First-principles data

gaseous IrCp2⁻ (singlet, anion of: bis(cyclopentadienyl)iridium) was studied in ωB97X-D3(BJ), where its shortest center-to-ligand Ir-C distance equals 1.995 Å, its longest center-to-ligand Ir–C distance equals 2.994 Å and its Cp(centroid)–Ir–Cp(centroid) angle equals 165 °.
gaseous IrCp(CO)(N2) was studied in PBE0-D3(BJ), where its smallest Ir-C interatomic distance, central atom to ligand equals 1.835 Å, its d_max(Ir-C), center to ligand equals 2.297 Å, its Ir-N bond length (central atom to ligand) equals 1.907 Å, its intrinsic atomic orbital partial charge on the central iridium equals 0.62 e and its Bader charge of the central Ir atom equals 0.60 e.